crystal	symmetry	method	interband ε2 (3 eV)	interband ε2 (5 eV)
Ra2MgRuO6	No. 225	r2SCAN	5.9	1.8